{"formula": "MnCoPtAu₆", "sg": "Cm, #8", "xc": "SevenNet-0 (machine-learned potential)", "ΔE_f [eV/atom]": 0.04}
{"formula": "Co₃NiGe₄", "sg": "C2/m, #12", "xc": "SevenNet-0 (machine-learned potential)", "modulus of rigidity (Hill average) [GPa]": 40.43, "Hill-averaged Young's modulus [GPa]": 109.7, "Hill-averaged Poisson ratio": 0.357, "speed of sound (longitudinal, polycrystalline) [km/s]": 4.732, "S-wave velocity of the polycrystalline material [km/s]": 2.231, "Debye characteristic temperature from elastic data [K]": 314.4}
{"formula": "Mg6GaAl", "sg": "P4/mmm", "xc": "r²SCAN", "cell length a [Å]": 4.328, "unit-cell edge length c [Å]": 8.652, "volumetric mass density [g/cm3]": 2.485, "⟨d_NN⟩ [Å]": 3.053}
{"formula": "RbErS2", "sg": "P63/mmc", "case": "on the lattice of CsErS2", "xc": "HISS", "maximum spin magnetic moment on a single atom [μ_B]": 2.998}
{"formula": "Sn3P4", "sg": "P-43m", "case": "+1.6% biaxial strain in the (111) plane", "xc": "AM05", "strong optical absorption onset E_onset at 10 μm⁻¹ [eV]": 1.443, "reflectance R at λ = 589 nm [%]": 41.86, "refractive index at 589 nm": 4.210, "absorption index k at 589 nm": 1.349, "refractive index at 193 nm": 1.082, "absorption index k at 193 nm": 2.312}
{"formula": "CaIr₂Ga₂", "sg": "P4/mbm, #127", "xc": "r²SCAN", "volumetric mass density [g/cm3]": 11.58, "⟨d_NN⟩ [Å]": 2.661, "cell length a [Å]": 7.480, "unit-cell edge length c [Å]": 2.891, "Ca-site bond length averaged over the 14 nearest neighbours [Å]": 3.048}
{"formula": "Mg₂Al₂O₅", "sg": "P6₃/mmc, #194", "xc": "RS-DDH", "calculated energy band gap [eV]": 6.70}
{"formula": "Y3IrAl3SnGe", "sg": "P-6", "case": "+0.75% uniaxial strain along [11-20]", "xc": "r²SCAN", "density of states within about 0.2 eV of the Fermi energy [states/eV per atom]": 0.250, "strain energy [meV per atom]": 0.429, "applied uniaxial stress (σ > 0 for tension) [GPa]": 0.913}
{"formula": "MoPt₂", "sg": "Immm, #71", "case": "(010) biaxial strain, ε = -2%", "xc": "r²SCAN+SOC", "density of states within about 0.2 eV of the Fermi energy [states/eV per atom]": 0.589, "average Fermi velocity [10⁵ m/s]": 5.360}
{"formula": "Ru7In3", "sg": "C2/m", "xc": "r²SCAN+SOC", "density of states within about 0.2 eV of the Fermi energy [states/eV per atom]": 0.916}
{"formula": "AcInOSe₂", "sg": "P4/nmm, #129", "xc": "r²SCAN", "effective mass of electrons [m_0]": 1.34}
{"formula": "Zn₂MoO₄", "sg": "C2/c, #15", "xc": "r²SCAN", "remark": "doubtful: the cell may not be fully relaxed", "calculated energy band gap [eV]": 0.77}